α-cristobalite SiO2(101) with a single-silanol density of 4.9 nm⁻², band of the Si-O stretch of OH bonded to Si (mixed with the motion of the slab's own bonds; 2 modes per cell) at the reacting site before the step O-HfCl3* + tBuOH → O-HfCl2(OtBu)* + HCl (earlier: HfCl4 binds at O-H and loses Cl as HCl), 1.6 nm² per periodic cell
functional: r2SCAN+rVV10
remark: such values missed their lab check in r2SCAN+rVV10
intensity-weighted mean harmonic frequency: 983 cm-1
ω_harm (D in place of H): 958 cm-1

hydroxylated (010) surface of β-Ga2O3 with terminal and bridging OH densities of 5.8 and 5.8 nm⁻², respectively, reaction O-H* + GaI3 → O-GaI2* + HI (first ligand exchange), in-plane supercell area 1.37 nm²
functional: rev-vdW-DF2//r2SCAN+rVV10
remark: not checked against measurements
energy of adsorption before reaction, with negative values for bound states: -1.34 eV
reaction energy from separated reactants to separated products: -0.71 eV
E_rxn with the gaseous product still adsorbed, relative to the separated reactants: -0.70 eV
energy needed to release the adsorbed product into the gas phase: -0.01 eV

In-Ga-Zn oxide (amorphous, 10:1:1 metal atomic ratio), O atom (bonded to 3 In; 3.60 Å from the defect) at an O vacancy (charge +2; the missing O was bonded to 2 In and 1 Ga; nearest metals Ga at 2.1 Å, In at 2.4 Å, In at 2.4 Å, Zn at 2.9 Å and In at 3.5 Å)
functional: DFT (r2SCAN)
remark: such values missed their lab check; a learned potential made the glass
C_Q(¹⁷O): 2.57 MHz
η_Q: 0.53

rhombohedral LaAlO3 (space group R-3c), vacancy of Al, net spin 3 μB at charge +2 and 2 μB at charge +1
functional: HISS
remark: the same atoms are lower as another defect; the spin is unsure; such values missed their lab check
Franck–Condon energy E_FC in final charge state +2, from the ground-state geometry of initial charge state +1: 1.33 eV
S_HR in charge state +2, from the geometry of charge state +1: 45
effective phonon energy ħΩ in charge state +2, along the +2/+1 configuration coordinate: 25 meV
Franck–Condon energy E_FC in final charge state +1, from the ground-state geometry of initial charge state +2: 1.61 eV
S_HR in charge state +1, from the geometry of charge state +2: 50
effective phonon energy ħΩ in charge state +1, along the +2/+1 configuration coordinate: 28 meV

MgZnO2 (space group Pmc21), Sn on Mg's site, an ordered alloy
functional: G₀W₀@r2SCAN + r2SCAN relaxation energies
remark: a charge may not be stable; the host's gap may be too narrow; not converged with the cell's size; not checked against measurements
charge-state transition level (0/+) referenced to the VBM: 3.43 eV

c-boron nitride, vanadium atom occupying a boron lattice site, charge -1, spin 3/2, about C3v symmetry, nucleus: N with 3 B at 1.50 to 1.51 Å and 1 V at 1.86 Å, 1.86 Å from the atom with the most spin, mean of 3 alike
functional: hybrid DFT (HSE06)
¹⁴N Fermi contact hyperfine constant: -3.03 MHz
axial part b of the ¹⁴N hyperfine interaction (A∥ = a_iso + 2b): -0.30 MHz
e²Qq/h (¹⁴N): -2.59 MHz
quadrupolar asymmetry parameter η_Q: 0.08
net spin within the atom's Voronoi cell: 0.041 electrons
site-projected net spin of s character (PAW sphere): -0.003 electrons

diffusion of the interstitial C along the coincidence interface of Si-terminated CoSi2(111) with Si-terminated 3C-SiC(111), matched at 9:13 surface cells, rotated by 13.9°, SiC strained by 1.5% and 1.5%
functional: DFT (r2SCAN)
remark: this method missed its lab check; an idealized interface; the defect's lowest form includes an antisite, and might come apart; some host atoms leave their sites in the lowest form
ΔE_seg (reference: same defect in bulk CoSi2, negative = segregation favored): -2.00 eV

Si0.5Ge0.5(100)-(2×1), with one H on each dimer atom, etch step (*Ge)GeH3 + *Ge-H → *Ge + *Ge + GeH4(g) (GeH4 leaving, with a neighbour's H; once the site has reacted with 2 H2), 1.22 nm² cell
functional: HSE06-D3(BJ)//r2SCAN+rVV10
remark: r2SCAN+rVV10 missed its lab check on desorption; may include the relief of strain in an etched pit; one random arrangement of the alloy
ΔE_rxn (to separated products): 1.61 eV
energy required to desorb the volatile reaction product: 0.38 eV

a-In-Ga-O (cation ratio In:Ga = 1:5), O atom (bonded to 1 In and 2 Ga; 2.14 Å from the defect) at interstitial H (charge -1; as a hydroxyl; nearest metals Ga at 2.2 Å, Ga at 2.3 Å, Ga at 2.3 Å, Ga at 2.6 Å and Ga at 2.7 Å)
functional: DFT (r2SCAN)
remark: such values missed their lab check; a learned potential made the glass; metals trap two of the electrons, and in HSE06 such forms are almost never as stable as charge +1; includes a lasting rearrangement of the glass
C_Q(¹⁷O): 6.26 MHz
η_Q: 0.12

clean Nb(110), ordered monolayer of the thiol C4H10S (R-SH → RS* + ½ H2, R = butyl), 5.21 molecules/nm², 2 per cell
functional: BEEF-vdW on rev-vdW-DF2 geometries
remark: not checked against measurements
SAM formation energy per molecule vs the unfunctionalized surface and gas-phase precursor (negative if exothermic): -2.39 eV
substrate workfunction (WF) before SAM deposition: 4.69 eV

Si(111) covered by 1 ML H (one per top Si atom), etch step (*Si)SiF3 + F(g) → *Si• + SiF4(g) (F• breaking the last Si-Si back bond), 1.15 nm² slab cell
functional: HSE06-D3(BJ)//r2SCAN+rVV10 with a CCSD(T) cluster correction
remark: not checked against measurements
reaction energy from the separated reactants to the separated products: -3.74 eV

tungstenite (tungsten disulfide) (space group P63/mmc, #194), pair made of a carbon atom occupying a sulfur lattice site and a carbon atom occupying a sulfur lattice site, 2H phase, experimental lattice parameters, charge state -1, D_3h symmetry
functional: hybrid DFT (HSE06)
length of the defect's C-C bond: 1.729 Å

adsorbate-free wurtzite-type ZnO(10-10), surface Zn atom (bonded to 3 O, and to C of the adsorbate; 0.3 Å above the adsorbate-free surface's top heavy atom) beside the adsorbed product of the step GaMe3 → GaMe2* + Me*, θ = 0.75 nm⁻²
functional: r2SCAN on r2SCAN+rVV10 geometries
remark: the product may have lower forms
initial-state Bader charge of Zn (no core hole): 1.08 e
Q_Bader of Zn (final state, incl. core-hole charge): 1.66 e

a single Os adatom on Ni(111)
functional: r2SCAN+rVV10
remark: this method missed its lab check on metal adatoms
E_b of the adatom relative to the free atom (negative = bound): -5.341 eV

cubic magnesium oxide (MgO) (space group Fm-3m, #225), pair made of a lithium atom occupying a magnesium lattice site and a sodium atom occupying a magnesium lattice site, charge 0, spin 1, about C2v symmetry, nucleus: O with 6 Mg at 2.10 to 2.17 Å, 2.73 Å from the atom with the most spin, mean of 2 alike
functional: hybrid DFT (HSE06)
remark: HSE06, which gave the structure, may spread the hole too far
a_iso(¹⁷O): -7.31 MHz
electron–nuclear dipolar coupling constant T for ¹⁷O (A∥ = A_iso + 2T): -10.8 MHz
nuclear quadrupole coupling constant of ¹⁷O: -2.57 MHz
quadrupolar asymmetry parameter η_Q: 0.19
net spin within the atom's Voronoi cell: 0.128 electrons
site-projected net spin of s character (PAW sphere): 0.003 electrons

GaN (10-10) face with all top gallium sites singly occupied by NH2 and all top nitrogen sites singly occupied by hydrogen, Cl atom (bonded to Hf; accepting an H bond from N; one of 2 alike) of intact adsorbed HfCl4, θ = 1.01 nm⁻²
functional: r2SCAN+rVV10
bond distance R(Cl–Hf): 2.45 Å
hydrogen-bond distance to the H of the donor N–H group: 2.46 Å
height along the surface normal, measured from the adsorbate-free slab's topmost heavy atom: 1.4 Å

tetragonal rutile tin dioxide, carbon atom occupying an oxygen lattice site, spin magnetic moments of 1 and 0 μB in charge states +5 and +4, respectively, metastable in charge state +5
functional: DFT (r2SCAN)
remark: it has rearranged away from the named sites; one charge is never the lowest (negative U); the same atoms are lower as another defect; an unsure charge correction; one charge would lose its carrier to a band; this method missed its lab check
charge-state transition level (4+/5+) referenced to the VBM: -0.18 eV
charge-state transition level (4+/5+) under the CBM: 1.96 eV

wurtzite AlN (space group P63mc), S on N's site next to Sc on Al's site, charge 0, spin 1/2, about Cs symmetry, nucleus: Al with 4 N at 1.85 to 1.95 Å, 2.81 Å from the atom with the most spin
functional: PBEsol on HSE06 geometries
²⁷Al quadrupolar coupling constant: 3.27 MHz
net spin within the atom's Voronoi cell: 0.018 electrons

(0001) face of hexagonal-phase La2O3 after hydroxylation, with OH at an areal density of 10.0 nm⁻², surface O atom (bonded to 4 La; 3.1 Å below the adsorbate-free surface's top heavy atom) beside intact adsorbed HCOOH, θ = 0.83 nm⁻²
functional: r2SCAN ΔSCF on r2SCAN+rVV10 geometries
remark: its lab check passed, but had no case like this; one of several forms of this termination; the surface is metastable, as it has a lower form; at best metastable, as a reacted form is lower; a bond of the surface opens; a little less sure, as it converged slowly
O 1s BE (vs. E_vac of the adsorbate-free surface, one-point calibration to experiment): 531.81 eV

amorphous InGaZnO4 with a surface OH density of 6.9 nm⁻², band of the O-H stretch of hydrogen-bonded OH bonded to In and Zn (one mode per cell) at the reacting site before the step O-H* + AlMe3 → O-AlMe2* + CH4, 1.2 nm² per periodic cell
functional: rev-vdW-DF2
remark: not checked against measurements; one small patch, and a learned potential made the glass
infrared intensity per cell for polarization perpendicular to the surface: 8.1 km/mol

OH(ads) on F-precovered Rh(111) with an F areal density of 9.9 × 10^14 cm⁻², slab cell with a surface area of 1.01 nm²
functional: rev-vdW-DF2
net QTAIM charge on the adsorbate: -0.25 e
Δφ on adsorption: -0.18 eV
harmonic ν_max of the adsorbate: 3004 cm-1

a-Ga-Zn-O (cation ratio Ga:Zn = 1:1), O atom (of those within 4 Å) whose 1s level changes most at an O vacancy (charge +2)
functional: HSE06 ΔSCF on r2SCAN geometries
remark: not checked against measurements; a learned potential made the glass; without the cell's charged background, about 0.2 eV higher per unit of positive charge; most sites include a lasting rearrangement of the glass
mean O 1s binding energy of 36 sites minus that of all O atoms in the defect-free film: 0.46 eV
O 1s BE shift vs. the defect-free film's O mean (lowest of 36 sites): -1.06 eV
O 1s binding energy minus its mean over O atoms in the defect-free film, highest of 36 sites: 1.43 eV
mean O 1s binding-energy shift of the 12 sites coordinated by 2 Ga and 1 Zn, referenced to the mean for O in the defect-free film: 0.42 eV
mean O 1s binding-energy shift of the 3 sites coordinated by 2 Ga and 2 Zn, referenced to the mean for O in the defect-free film: 0.53 eV
O 1s core-level shift (CLS) averaged over the 5 sites with 3 Ga as bonded neighbours and referenced to the mean O binding energy in the defect-free film: 0.98 eV

In-Ga-Zn oxide (amorphous, 1:3:2 metal atomic ratio), Ga atom (bonded to 5 O; 2.88 Å from the defect) at interstitial H (charge +1; as a hydroxyl; nearest metals Zn at 2.3 Å, Ga at 2.3 Å, Zn at 2.8 Å, Ga at 2.9 Å and Ga at 3.0 Å)
functional: DFT (r2SCAN)
remark: not checked against measurements; a learned potential made the glass; includes a lasting rearrangement of the glass; without the cell's charged background, about 0.2 eV higher per unit of positive charge; with the core hole its sign may differ
Ga 1s XPS binding energy shift (initial-state approximation) referenced to the mean of all Ga sites in the defect-free film: -0.34 eV
initial-state ΔBE(Ga 1s) vs. the same atom without the defect: 0.15 eV

fluorinated α-phase Al2O3(0001) with 10.2 F per square nanometre, ligand transfer F* + Zn(C2H5)2 → C2H5* + ZnF(C2H5), which hands C2H5 to a top Al atom (originally bonded to 2 O and 2 F), 1.37 nm² slab cell
functional: RPBE//r2SCAN+rVV10
remark: not checked against measurements; the starting site has a lower form
energy of the most strongly bound state found relative to the separated reactants: -0.24 eV
reaction energy from the deepest bound state found to the separated products: 0.81 eV